First-principles data

r²SCAN molecular dynamics gives the recoil ejection of Mo from the surface of initially bare Mo(110), then modified (added N: 3.6 per nm²) (kick along the outward normal to the Mo atom, which has 10 Mo-Mo and 1 Mo-N bonds to the surface and lies 1.08 Å below the highest atom, 0.84 nm² cell at 0 K, one trajectory after a recoil of 11.49 eV) a magnetic moment within the Mo's atomic spheres (at 10.65 fs) of 0.00 μB, a magnetic moment within the Mo's atomic spheres (at 22.99 fs) of 1.44 μB, a magnetic moment within the Mo's atomic spheres (at 36.33 fs) of 2.60 μB, a magnetic moment within the Mo's atomic spheres (at 48.32 fs) of 3.24 μB, a magnetic moment within the Mo's atomic spheres (at 64.24 fs) of 3.73 μB and a magnetic moment within the Mo's atomic spheres (at 81.08 fs) of 3.95 μB.